Task: estimate the PBE result for delta′-Ti2N.
Answer: magnetization M 0.0 Bohr magnetons per atom

Task: estimate the r2SCANh result for SnSO3 (space group R-3).
Answer: theoretical electronic band gap 2.8 eV

Q: What does r2SCAN give for PtBaSi3 (space group I4mm)?
A: The crystallographic density Dx is 7.01 g/cc, the signed distance to the hull of all other phases (positive above) is 14 meV/atom, the atomization energy per atom is 4.99 eV atom⁻¹ and the DOS at EF is 0.33 per eV per atom.

Task: estimate the r2SCAN result for UMnB4 (space group Cmmm).
Answer: volume per atom 10 Å³/atom

Q: What does r2SCAN give for Al3Pr4Si5 (space group Pmm2)?
A: The formation energy from the elements is -0.7 eV atom⁻¹.

Task: estimate the PBE0 result for Li2MgC2O6 (space group R-3).
Answer: volume per atom 9 Å³/atom

Task: estimate the r2SCAN result for BiCa2SrN (space group Pmma).
Answer: bulk modulus B 55 GPa

Q: What does PBE give for Ge3O9B2 (space group R32) (no spin)?
A: The volume per atom is 16 Å³/atom.

Q: What does r2SCAN give for Al4Pt4Ce (space group Cmme)?
A: The volume per atom is 17 Å³/atom.

Q: What does r2SCAN give for Ti2Be2Al (space group Cmmm)?
A: The crystallographic density Dx is 3.56 g/cc, the signed distance to the hull of all other phases (positive above) is 12 meV/atom and the DOS at EF is 0.33 per eV per atom.

Task: estimate the HSEsol result for cubic Na3PSe4.
Answer: volume per atom 24 Å³/atom

Task: estimate the r2SCAN+D4 result for SiIBr2 (space group C2/m).
Answer: theoretical electronic band gap 3.7 eV

Q: What does PBEsol give for KCoO2 (space group I-42d)?
A: The formation energy from the elements is -1.2 eV atom⁻¹.

Task: estimate the r2SCAN result for In2Tl13Nb2S3 (space group P-6m2).
Answer: formation energy from the elements -0.3 eV atom⁻¹

Q: What does r2SCAN+rVV10 give for Cs2TiS5 (space group P21)?
A: The formation energy from the elements is -1.2 eV atom⁻¹.

Task: estimate the r2SCAN result for Y3Ir4Ga4 (space group Immm).
Answer: elastic shear modulus 34 GPa and modulus of elasticity 95 GPa

Task: estimate the r2SCAN result for BiY2Sm2Sb (space group I4mm).
Answer: volume per atom 30 Å³/atom

Q: What does r2SCAN give for CoCa4O5 (space group P3m1)?
A: The magnetization M is 0.0 Bohr magnetons per atom.

Task: estimate the PBE result for cubic perovskite KNiF3 (space group Pm-3m).
Answer: largest local moment 1.56 μB and saturation magnetic polarisation Js 0.00 T
In experiments on it, the ordered moment is 2.2 μB (perovskite, for Ni).

Q: What does r2SCAN+rVV10 give for ThXeO4F4 (space group F-43m)?
A: The magnetization M is 0.0 Bohr magnetons per atom.

Task: estimate the r2SCAN result for Ga2Pt5Ni (space group I4/mmm).
Answer: formation energy from the elements -0.5 eV atom⁻¹

Q: What does PBE give for TiO (space group Pm-3m)?
A: The bulk modulus B is 208 GPa.

Task: estimate the PBE0 result for Bi2SrF8 (space group R-3m).
Answer: magnetization M 0.0 Bohr magnetons per atom

Task: estimate the PBEsol, harmonic result for RbMo3Te3 (space group P63/m).
Answer: lowest Γ-point optical phonon frequency (PBEsol, negative if imaginary) 37 cm^-1, highest Γ-point phonon frequency without LO-TO splitting (PBEsol) 272 cm^-1, lowest cell-doubling zone-boundary phonon frequency from PBEsol (imaginary frequencies given as negative) 18 cm^-1, most negative phonon frequency (PBEsol, 0 if no imaginary modes) 0 cm^-1, upper edge of the PBEsol phonon spectrum 282 cm^-1 and PBEsol mean phonon frequency ⟨ω⟩ 145 cm^-1

Q: What does r2SCAN+U give for InMnCsF6 (space group F-43m)?
A: The formation energy from the elements is -2.9 eV atom⁻¹.

Q: What does HSE06 give for Rb4IBr3 (space group Im-3m)?
A: The theoretical minimum direct band gap is 5.00 eV.

Task: estimate the r2SCAN result for Lu2Co3Ir (space group P63/mmc) (no spin).
Answer: volume per atom 15 Å³/atom

Task: estimate the r2SCAN result for PdFeSb4 (space group P2/m).
Answer: formation energy from the elements -0.1 eV atom⁻¹

Task: estimate the r2SCAN result for MgBaLi4Te4 (space group I-4m2).
Answer: volume per atom 28 Å³/atom

Q: What does r2SCAN give for Hf2Ni21Be6 (space group Fm-3m)?
A: The formation energy from the elements is -0.2 eV atom⁻¹.

Task: estimate the r2SCAN+U+rVV10 result for CrNbCl6 (space group C2).
Answer: volume per atom 25 Å³/atom

Q: What does HSE06 give for AgK2Sb (space group Cmcm)?
A: The formation energy from the elements is -0.5 eV atom⁻¹.